DFT results

With r2SCAN+rVV10, we obtain for NbHfSCl7 (space group C2) a net magnetization of 0.00 Bohr magnetons per atom.
Calculations on Ga2Ti3 (space group P4/mbm) with DFT (r2SCAN) yield a net magnetization of 0.00 Bohr magnetons per atom.
With PBEsol against the same mixture, we obtain for SmPmN2 (space group R-3m) (compare: mixture) a PBEsol decomposition energy ΔE_decomp (compound minus competing-phase mixture) of 1 meV/atom.
With r2SCAN, by a search for non-collinear orders, we obtain for Mn2CaSrO2S2 (space group P3m1) a total magnetic moment allowing for noncollinear order of 0.00 μB per formula unit.
With DD-r2SCANH with spin-orbit coupling, we obtain for Cs2BeF4 (caesium tetrafluoroberyllate) (space group Pnma) a DD-r2SCANH minimum direct gap minus fundamental gap of 0.08 eV.
Calculations on MoCr2Si6 (space group I4/mmm) with hybrid DFT (HSE06) yield a calculated bandgap of 0.00 eV.
Calculations on Li4BrF3 (space group P-62c) with DFT (r2SCAN) yield a volume per atom of 14.6 Å³ per atom.
Calculations on In4Y3Eu (space group I4/mmm) with DFT (r2SCAN) yield a formation enthalpy of -0.60 eV atom⁻¹.
With r2SCAN+rVV10, we obtain for Cu2Sb-type dimanganese antimonide a ρ of 7.01 g/cm^3, a formation energy with respect to competing phases of -6 meV/atom, a cohesive energy (E_coh) of 3.42 eV atom⁻¹ and a total DOS at the Fermi energy of 0.56 per eV per atom. As measured, it has a density of 7 g/cm³ (tetragonal, 298 K).
With DFT (PBE), we obtain for YGe3 (space group Cmcm) a net magnetization of 0.00 Bohr magnetons per atom.
Calculations on Tl4Cr8O25 (space group Cm) with r2SCAN+U yield a ρ of 4.66 g/cm^3 and a formation energy with respect to competing phases of 43 meV/atom.
With DFT (PBE), we obtain for fcc scandium(III) hydride a net magnetization of 0.00 Bohr magnetons per atom.